Computed values

- tetragonal AsBr2Ca2PSr2 (#139): DFT-PBE energy of mixing from SrCaAsBr and SrCaPBr in the P4/mmm structure -0.271 meV/atom, shear modulus (Hill average) 23.77 GPa, Young's modulus (Hill average) 59.16 GPa, highest zone-centre vibration of the computed cell 233.9 cm⁻¹, Poisson's ratio (Hill average) 0.244, longitudinal speed of sound in a polycrystal 4.371 km/s
- trigonal AsGa3NP (#156), point defect Te_P, site fraction 1/4: DFT (LDA) substitution energy 1.1 eV
- trigonal BaO9Pb2TiZr2 (#156): DFT (LDA) (remark: doubtful: it includes the strain energy of another functional's geometry) energy of mixing from Pb3Zr2TiO9 and Ba3Zr2TiO9 in the P3m1 structure 8.785 meV/atom
- orthorhombic Ge2LaTi (#63): DFT-PBEsol density of states within about 0.4 eV of the Fermi level 0.677 states/eV per atom